Computed values

1. (100)-oriented tetragonal NiRb$_2$H$_4$ surface [I4/mmm], 14.6 Å thick film: DFT-LDA theoretical E$_g$ 1.09 eV
2. (010)-oriented monoclinic Ga$_2$TiF$_8$ surface [C2/m], 6.9 Å thick film: HISS+SOC theoretical E$_g$ 5.14 eV
3. (010)-oriented monoclinic ordered Mg$_{0.2}$Zn$_{0.8}$Se$_{0.8}$Te$_{0.2}$ surface [Cm], 8.2 Å thick film: HSE06 hybrid DFT theoretical E$_g$ 2.96 eV
4. (001)-oriented orthorhombic Pt$_8$Cr$_2$V surface [Immm], 17.3 Å thick film: HSE06 hybrid DFT theoretical E$_g$ 0.00 eV
5. BaYCuSe3 [P21/m]: HSE06 hybrid DFT theoretical E$_g$ 1.54 eV
6. (010)-oriented monoclinic ordered AlP$_{0.6}$As$_{0.4}$ surface [Cm], 5.9 Å thick film: HISS theoretical E$_g$ 1.27 eV
7. rhombohedral Al$_5$Ag$_2$Ni [R3m]: r2SCAN meta-GGA theoretical E$_g$ 0.00 eV
8. CeSnBi2 [C2/m]: HSE06 hybrid DFT theoretical E$_g$ 0.00 eV